Simulation summary

β-AgMgSb (No. 129) by PBE → theoretical density 6.161 g cm⁻³, mean nearest-neighbour distance 2.929 Å, a-axis lattice constant 4.456 Å, length of lattice vector c 6.895 Å, mean bond length between the Ag site and its 9 nearest neighbours 3.048 Å
ordered In0.5Ga0.5Sb (No. 9) by PBEsol → theoretical density 5.630 g cm⁻³, mean nearest-neighbour distance 2.693 Å, a-axis lattice constant 8.925 Å, b-axis lattice constant 15.41 Å, length of lattice vector c 8.580 Å, lattice angle β of the conventional cell 121.1 deg